{"formula": "Ti diffusing along the Σ11 (113)[1-10] STGB of fcc Al", "xc": "PBEsol", "remark": "the same calculation in r2SCAN missed its lab check", "activation energy including any defect formation (along [1-10]) [eV]": 1.74, "activation energy including any defect formation (along [33-2]) [eV]": 2.27}
{"formula": "NbP", "sg": "No. 109", "case": "substrate-free layer, 0.67 nm thick, parallel to the (100) plane, 4 atomic planes, ordered array of 2.6 N adatoms per nm² on the upper surface, at 300 K, current flow in the [010] direction, resolved by projecting onto atom-centered spheres", "xc": "r²SCAN", "remark": "magnetic here, unlike the bulk, perhaps spuriously; functionals differ widely on its moments", "share of the ballistic conductance (on the adsorbed N) [%]": 2.5, "share of the ballistic conductance (layer 1 from the top, Nb/P) [%]": 30.6, "share of the ballistic conductance (layer 2 from the top, Nb/P) [%]": 17.0, "share of the ballistic conductance (layer 3 from the top, Nb/P) [%]": 20.0, "share of the ballistic conductance (layer 4 from the top, Nb/P) [%]": 29.9}